First-principles data

At the PBEsol ΔSCF on r²SCAN+rVV10 geometries level, a surface F atom (bonded to 2 Hf; 3.0 Å below the adsorbate-free surface's top heavy atom) beside intact adsorbed acetylacetone (enol) on monoclinic HfO<sub>2</sub> (-111) surface after fluorination (18.3 × 10¹⁴ F atoms/cm²) (coverage = 0.76/nm2) (remark: its lab check passed, but had no case like this; the surface is metastable, as it has a lower form; a bond of the surface opens) shows an E<sub>B</sub>(F 1s) (adsorbate-free surface E<sub>vac</sub> = 0, calibrated to one experimental line) of 693.13 eV.
At the PBEsol ΔSCF on r²SCAN+rVV10 geometries level, an F atom (bonded to N; one of 3 alike) of intact adsorbed NF3 on clean RuAl(110) (coverage = 1.00/nm2) (remark: its lab check passed, but had no case like this; at best metastable, as a reacted form is lower) shows a F 1s core-electron binding energy (CEBE) from E<sub>F</sub> on a scale anchored to one measured line of 685.20 eV.
At the HSE06 ΔSCF on r²SCAN+rVV10 geometries level, a surface F atom (bonded to Al; 0.3 Å above the adsorbate-free surface's top heavy atom) beside intact adsorbed aniline on amorphous Al2O3 with 7.2 F per nm² (coverage 0.90 per nm²) (remark: its lab check passed, but had no case like this; one small patch, and a learned potential made the glass; the surface is metastable, as it has a lower form; a bond of the surface opens) shows an E<sub>B</sub>(F 1s) (adsorbate-free surface E<sub>vac</sub> = 0, calibrated to one experimental line) of 691.33 eV.
At the PBEsol ΔSCF on r²SCAN+rVV10 geometries level, an F atom (bonded to Hf; one of 4 alike) of intact adsorbed HfF4 on (101)-oriented α-cristobalite SiO<sub>2</sub> with surface concentrations of 2.4 × 10¹⁴ OSi(CH3)3/cm² and 2.4 × 10¹⁴ OH/cm² (coverage = 0.61/nm2) (remark: its lab check passed, but had no case like this; one of several forms of this termination) shows an E<sub>B</sub>(F 1s) (adsorbate-free surface E<sub>vac</sub> = 0, calibrated to one experimental line) of 690.16 eV.